Simulation summary

When Sr(SH)2·2H2O (C2/m) is calculated with r2SCAN+rVV10, the n(O 2p) per atom summed over filled states is 5.0, the band center ε_2p − E_VBM of occupied O states is -4.70 eV, the n(H 1s) per atom summed over filled states is 0.5, the band center ε_1s − E_VBM of occupied H states is -6.35 eV, the n(S 3p) per atom summed over filled states is 4.9 and the band center ε_3p − E_VBM of occupied S states is -1.37 eV.

When RaSrCu2O4 (P4/mmm) is calculated with r2SCAN+U, the n(Cu 3d) per atom summed over filled states is 9.3, the band center ε_3d − E_VBM of occupied Cu states is -4.09 eV, the n(O 2p) per atom summed over filled states is 5.3 and the band center ε_2p − E_VBM of occupied O states is -2.09 eV.

We ran r2SCAN+rVV10 on Ca3IBr5 (Cmmm) and found that its n(I 5p) per atom summed over filled states is 5.7, its band center ε_5p − E_VBM of occupied I states is -0.90 eV, its n(Br 4p) per atom summed over filled states is 5.8 and its band center ε_4p − E_VBM of occupied Br states is -1.78 eV.

When Al2In5Zr4 (P2/m) is calculated with DFT (r2SCAN), the n(Al 3p) per atom summed over filled states is 2.2 and the barycentre of the filled part of the Al 3p band referenced to the Fermi energy is -3.39 eV.